Simulation summary

Li2PbGeS3Se [Cm]; PET-OMat-S (machine-learned potential); volume 22.2 Å³/atom
YFeC2 [P4/nmm]; DFT-PBEsol; volume 11.1 Å³/atom